First-principles data

Q: What does PBEsol give for AgCuZnSiSe4 in I-4 (-1% biaxial strain in the (100) plane)?
A: The E_strain is 0.988 meV/atom and the average of the two in-plane principal stresses (tension taken as positive) is -0.720 GPa.

Q: What does HSE06 give for Ti2RhPtZn2 in P-6m2, hexagonal?
A: The lowest optical-branch frequency at the BZ center (negative for an imaginary mode) is -68.29 1/cm.

Q: What does r2SCAN give for Nb5Ni in Cmmm, orthorhombic ((001) plane strained biaxially by -1%) (remark: without LO-TO splitting)?
A: The highest-frequency Γ mode without LO–TO splitting is 250 1/cm.

Q: What does PBEsol give for SrPdMg in P-6m2?
A: The C13 is 28.72 GPa, the C33 is 41.09 GPa, the C44 is 21.71 GPa, the free-carrier plasma energy averaged over all directions is 4.694 eV, the intraband plasma frequency ωp (E ∥ ab) is 5.075 eV and the intraband plasma energy for polarisation parallel to the c axis is 3.818 eV.

Q: What does PBEsol give for YPO2F2 in P-4m2, tetragonal (remark: without LO-TO splitting)?
A: The highest-frequency Γ mode without LO–TO splitting is 532 1/cm.

Task: estimate the HSE06 result for HfNb2WP4 in Pmm2, orthorhombic.
Answer: enthalpy of formation -1.0 eV atom⁻¹

Task: estimate the PBEsol result for FrAlS2 in C2/c (on the lattice of FrGaS2) (remark: without LO-TO splitting).
Answer: highest-frequency Γ mode without LO–TO splitting 503 1/cm

Task: estimate the PBEsol result for Ti2Au in I4/mmm, tetragonal.
Answer: C13 141.3 GPa, C33 177.3 GPa, C44 98.71 GPa, Poisson's ratio (Voigt–Reuss–Hill average) 0.338, vL (polycrystal) 4.763 km s⁻¹ and transverse acoustic velocity vT in polycrystalline form 2.358 km s⁻¹